Computed values

crystal  symmetry  theory  result
Al$_{2}$Si$_{2}$O$_{5}$(OH)$_{4}$  Cc  r2SCAN+rVV10  C$_{44}$ 3.9 GPa; C$_{55}$ 4.3 GPa; C$_{66}$ 69.9 GPa; C$_{15}$ 3.4 GPa; C$_{25}$ 3.3 GPa; C$_{35}$ -5.0 GPa
intermetallic TiGaAl  I4$_{1}$/amd  DFT-r2SCAN  Ti 3d PDOS per atom integrated over occupied states 3.1; DOS-weighted average of E − E$_{F}$ over occupied Ti 3d states -1.79 eV; Ga 4s PDOS per atom integrated over occupied states 1.1; DOS-weighted average of E − E$_{F}$ over occupied Ga 4s states -6.86 eV; Ga 4p PDOS per atom integrated over occupied states 2.2; DOS-weighted average of E − E$_{F}$ over occupied Ga 4p states -4.06 eV
PrCo2P2  I4/mmm  DFT-r2SCAN  absorption cross section per particle volume (C$_{abs}$/V) for a small sphere immersed in water, 400 to 700 nm 19 μm²/μm³; absorption cross section per particle volume (C$_{abs}$/V) for a small sphere immersed in water, 700 to 1350 nm 7.6 μm²/μm³
KBBr$_{4}$  Pmn2$_{1}$  r2SCAN+rVV10 shifted to the HSE06 gap  a-axis refractive index at 589 nm 1.76; index of refraction along b at a wavelength of 589 nm 1.77; refractive index along the c axis at 589 nm 1.78
ScTi$_{2}$S$_{4}$ (scandium titanium sulfide)  C2/m  DFT-HSE06  largest magnitude of the magnetisation integrated over one Ti-centred atomic sphere 0.95 μ_B
melilite-type Ba$_{2}$CdGe$_{2}$O$_{7}$  -  r2SCAN+SOC  E$_{g}$ (r2SCAN+SOC) 3.50 eV
intermetallic Co$_{2}$IrPd  P4/mmm  DFT-r2SCAN  interband contribution to ε$_{2}$ at 0.5 eV 61; interband contribution to ε$_{2}$ at 0.75 eV 64; interband contribution to ε$_{2}$ at 1 eV 59; interband contribution to ε$_{2}$ at 1.25 eV 47; interband contribution to ε$_{2}$ at 1.5 eV 37; interband contribution to ε$_{2}$ at 2 eV 25
CsAuF$_{3}$ (cesium gold fluoride)  C2/m  DFT-r2SCAN  energy above the convex hull 39 meV per atom; cohesive energy per atom 3.26 eV atom⁻¹; mass density 6.16 g cm⁻³; formation energy E$_{f}$ calculated with spin–orbit coupling (SOC) -1.920 eV atom⁻¹